Q: What does mBEEF give for Mg4Au3In (R-3m) (remark: doubtful: it includes the strain energy of another functional's geometry)?
A: The energy of formation is -0.6 eV/atom.